Calculations on ErCoC (P42/mmc) with HSE yield a D(E) averaged from about 0.4 eV below to about 0.4 eV above EF of 0.217 states/eV per atom, a spin polarization near the Fermi level of 21.48 % and a maximum spin magnetic moment on a single atom of 2.969 Bohr magnetons.
Calculations on Zr substituting for Hf in HfNi6Sb (P4/mmm) (1 in 4) with GGA-PBEsol yield a D(E) averaged from about 0.4 eV below to about 0.4 eV above EF of 0.538 states/eV per atom.
Calculations on Pb substituting for Ta in TaNbW4 (P-3m1) (1 in 6) with optB88-vdW yield a D(E) averaged from about 0.4 eV below to about 0.4 eV above EF of 0.519 states/eV per atom.
Calculations on Mg substituting for Zn in YScAgZn (F-43m) (1 in 8) with r²SCAN yield a D(E) averaged from about 0.4 eV below to about 0.4 eV above EF of 0.792 states/eV per atom.
With HSE12s, we obtain for the point defect Zr_Ti in TiNbCo₄Al₂ (P-4m2) (site fraction 1/4) a D(E) averaged from about 0.4 eV below to about 0.4 eV above EF of 0.572 states/eV per atom.
Calculations on the point defect Ga_Zn⁰ (next to 4 Mg and 8 Pd) in MgPd₄Zn₂Ga (P4/mmm) (32-atom simulation cell) with r²SCAN yield a D(E) averaged from about 0.4 eV below to about 0.4 eV above EF of 0.305 states/eV per atom.
With MS-B86bl, we obtain for vanadium at the In position in A15 Nb₃In (25% V doping) a D(E) averaged from about 0.4 eV below to about 0.4 eV above EF of 1.051 states/eV per atom.
Calculations on the point defect Vac_Ti⁰ (next to 12 Ti) in Ti₇Al (Fm-3m) (32-atom simulation cell) with r²SCAN yield a D(E) averaged from about 0.4 eV below to about 0.4 eV above EF of 1.330 states/eV per atom.